BiBrCl2 (No. 8) by HSE06 → theoretical bandgap in the monolayer limit 4.11 eV